First-principles data

FeSb3Ti5 [#193] / r2SCAN / plasma energy 2.22 eV / root-mean-square Fermi velocity 2.12 ×10⁵ m/s / resistivity–mean free path product (ρλ) 24.4 ×10⁻¹⁶ Ω m² / lowest plasma frequency ωp 1.77 eV / largest intraband plasma frequency 2.92 eV / ρ × λ (best axis) 16.4 ×10⁻¹⁶ Ω m²
RbAuBr3 [C2/m] / r²SCAN+rVV10 / c-axis electron effective mass 0.085 m₀ / effective mass of electrons along the crystallographic b axis 0.25 m₀
As3GeNa [#11] / r²SCAN+rVV10 shifted to the HSE06 gap / computed onset energy in excess of the band gap Eg 0.14 eV / absorption threshold for vertical transitions at α = 10 μm⁻¹ 1.86 eV / direct-transition absorption coefficient α(589 nm) 15 per μm / theoretical maximum power conversion efficiency of a 0.5 μm thick solar cell from direct absorption 24.0 %
InK3O9W2 [#164] / r2SCAN / computed bandgap 2.67 eV